Calculated properties

## SiO2 on Si0.5Ge0.5(001) pseudomorphic to Si, Si dangling bond (backed by two Si and one Ge, a centre of the Pb family) near the interface, 0.9 Å into the Si0.5Ge0.5 from interface 1, total charge 0, reaction: Si-H + HF → Si-F + H2
r2SCAN meta-GGA results
remark: one path at one site in one model; not checked against measurements
energy barrier from the initial state to the transition state: 1.52 eV

## normal Al–O bond near the Al2O3/Ge interface on the (001) face, 0.9 Å into the amorphous Al2O3 from interface 1, the upper (001) face of Ge against Al2O3, total charge 0, reaction: Al-O + H2O → Al-OH + H-O
HSE06 hybrid DFT results
remark: one path at one site in one model; an end point may not be fully relaxed; more than one step, with one saddle converged; the path dips below its start; not checked against measurements
energy barrier from the initial state to the transition state: 0.46 eV

## •Ge≡Si3 dangling-bond center close to the SiO2/relaxed Si0.75Ge0.25(001) interface, 0.5 Å into the Si0.75Ge0.25 from interface 2, total charge 0, reaction: Ge• + HCl → Ge-Cl + H
LC-ωPBE results
remark: one path at one site in one model; the released atom ends up bonded, not free; not checked against measurements
energy barrier from the initial state to the transition state: 1.19 eV
reverse reaction barrier: 0.95 eV
reaction energy ΔEr (EFS − EIS): 0.25 eV

## N vacancy close to the SiO2/Al0.25Ga0.75N interface for the two polar orientations of Al0.25Ga0.75N, 3.9 Å into the Al0.25Ga0.75N from interface 1, the metal face, (0001), of Al0.25Ga0.75N against SiO2, total charge +1, reaction: the N vacancy + H2 → 2 H on its cations
HSE06 hybrid DFT results
remark: one path at one site in one model; the H2 is bound to the site; an end point may not be fully relaxed; the climb out of an intermediate well exceeds this barrier; more than one step, with one saddle converged; not checked against measurements
energy barrier from the initial state to the transition state: 0.03 eV